Computed values

ordered HfBr$_{0.5}$Cl$_{0.5}$ (R3m, rhombohedral) (temperature: 300, doping: 20) was studied in scattering in proportion to the density of states in PBE with spin-orbit coupling, where its thermopower at 300 K for electron doping of 10²⁰ cm⁻³ in the DOS scattering model equals 37 μV/K and its S (p = 10²⁰ cm⁻³, T = 300 K, τ⁻¹ ∝ DOS) equals 98 μV/K.

V2O5 (Cmm2) was studied in r²SCAN+rVV10, where its magnetization M equals 0.00 μB/atom.

Within PBEsol, quasi-harmonic to first order, PrOs2Si2 (I4/mmm) is found to have a mean linear thermal expansivity at 300 K calculated with the PBEsol functional of 6.6 ppm/K, a linear thermal expansivity α averaged from 300 K to 1000 K using the PBEsol functional of 7.1 ppm/K and a mode-averaged Grüneisen parameter at 300 K calculated with the PBEsol functional of 1.44.

SnZnNa$_2$S$_4$ (I$\bar{4}$2m, tetragonal) was studied in r²SCAN+rVV10, where its ρ equals 3.58 g/cc, its ΔE vs. competing phases equals 80 meV per atom and its atomisation energy per atom equals 3.42 eV atom⁻¹.

Within HSE06, on the structure from r²SCAN+rVV10, Tl2TiO3 (Pnma) is found to have a high-frequency dielectric constant (HSE06) of 5.63.

Within DFT-r2SCAN, In$_2$MgBr$_4$ (Fd$\bar{3}$m, cubic) is found to have a ρ of 3.74 g/cc, a ΔE vs. competing phases of 82 meV per atom and an atomisation energy per atom of 2.78 eV atom⁻¹.

Within r²SCAN+rVV10, SnRbSb (P6$_3$mc, hexagonal) is found to have a magnetization M of 0.00 μB/atom.

Within DFT-r2SCAN, AlLa$_3$ (Pm$\bar{3}$m, cubic) is found to have an average volume per atom of 31.0 Å³ per atom.

NaSnVO4 (Cmcm) was studied in r²SCAN+rVV10, where its formation energy equals -2.15 eV atom⁻¹.

Within DFT-r2SCAN, AuPtRa$_2$ (Amm2, orthorhombic) is found to have a ρ of 10.37 g/cc, a ΔE vs. competing phases of 14 meV per atom, an atomisation energy per atom of 3.73 eV atom⁻¹ and a DOS at E$_F$ of 0.47 per eV per atom.

Within DFT-r2SCAN, Ir2BeZn (Fm-3m) is found to have an average volume per atom of 12.3 Å³ per atom.

β-HfNBr (R-3m) was studied in r²SCAN+rVV10, where its ρ equals 8.23 g/cc, its ΔE vs. competing phases equals -157 meV per atom and its atomisation energy per atom equals 6.27 eV atom⁻¹.

Re$_2$SrO$_8$ (P4/nbm, tetragonal) was studied in DFT-r2SCAN, where its magnetization M equals 0.00 μB/atom.

K$_2$Si$_2$O$_5$ (Cc, monoclinic) was studied in r²SCAN+rVV10, where its average volume per atom equals 15.7 Å³ per atom.

Ni$_2$LiO$_4$ (P2/m, monoclinic) was studied in DFT-r2SCAN, where its average volume per atom equals 9.4 Å³ per atom.

PbAu$_3$Mg$_2$Pr$_3$ (Amm2, orthorhombic) was studied in PBEsol, at 300 K with vibrations, where its vibrationally corrected PBEsol equilibrium volume at 300 K equals 24.58 Å³ per atom.